crystal & symmetry & functional & excess of the least direct gap over the band gap by DD-r2SCANH [eV] \\
\hline
Rb2Cu2HfTe4 & P42/mcm & DD-r²SCANH with spin-orbit coupling & 0.25 \\
lithium metaantimonate (LiSbO₃) & C2/m & DD-r²SCANH with spin-orbit coupling & 0.11 \\
PbGaF₅ & P2₁2₁2₁ & DD-r²SCANH with spin-orbit coupling & 0.00 \\
AlGeP & P3m1 & DD-r²SCANH with spin-orbit coupling & 0.48 \\
Cu₃Cd₂In₃Si₄S₁₆ & P4̄ & DD-r²SCANH with spin-orbit coupling & 0.17 \\
half-Heusler ThPtSn & - & DD-r²SCANH with spin-orbit coupling & 0.09 \\
BaHfSe₃ & Pnma & DD-r²SCANH with spin-orbit coupling & 0.00 \\
Ga₂Si₂O₇ & C2/m & DD-r²SCANH with spin-orbit coupling & 0.00 \\